First-principles data

According to rVV10, C1 N3 Zr4 (C2/m, No. 12) (remark: doubtful: it includes the strain energy of another functional's geometry) has an enthalpy of formation of -1.59 eV atom⁻¹.
At the DFT-PBEsol level, Ba2 Bi1 Nb1 O6 (I4/m, No. 87) shows an enthalpy of formation of -2.60 eV atom⁻¹.
According to MACE-MPA-0+D3(BJ) (machine-learned potential), an atomically thin sheet of ordered WSe1.5Te0.5 (C2/m, No. 12) (thickness 1 layer) has an enthalpy of formation of -0.36 eV atom⁻¹.
At the DFT-PBEsol level, Ge1 Se1 Sn2 Te2 (P3m1, No. 156) (remark: doubtful: it includes the strain energy of another functional's geometry) shows an enthalpy of formation of -0.29 eV atom⁻¹.
According to SevenNet-0+D3(BJ) (machine-learned potential), ordered Sn0.5Si0.5O2 (C2221, No. 20) has an enthalpy of formation of -2.12 eV atom⁻¹.
At the PBE+D3(BJ) level, Mo2 S1 Se7 Sn2 (Pm, No. 6) shows an enthalpy of formation of -0.35 eV atom⁻¹.
According to vdW-DF-cx, ordered Sc0.8In0.2N (R-3m, No. 166) (remark: doubtful: it includes the strain energy of another functional's geometry) has an enthalpy of formation of -1.90 eV atom⁻¹.
At the DFT-PBEsol level, Ge1 Hf1 O8 Si1 Sn1 (P-1, No. 2) (remark: doubtful: it includes the strain energy of another functional's geometry) shows an enthalpy of formation of -2.39 eV atom⁻¹.